Calculated properties

1. GaYI₂Cl₂ [#2]: LDA (remark: doubtful) CBM effective mass 1.23 m0
2. ordered In₀.₈Ga₀.₂As₀.₂Sb₀.₈ [#160], neutral As-on-In antisite (site 1 of 4), supercell size: 30 atoms: MVS density of states within about 0.4 eV of the Fermi energy 0.081 states/eV per atom
3. Ga₂RuCa [#62]: MACE-MPA-0 (machine-learned potential) VRH shear modulus G 31.75 GPa, polycrystalline Young's modulus (Hill) 84.47 GPa, Poisson's ratio ν_H in the Hill approximation 0.330, longitudinal sound velocity v_l (polycrystalline) 4.549 km/s, S-wave velocity of the polycrystalline material 2.292 km/s, Debye characteristic temperature from elastic data 285.4 K
4. (100)-oriented CoY₃ surface [#62], film 6.9 angstroms in thickness: MS1 density of states within about 0.2 eV of the Fermi energy 0.820 states/eV per atom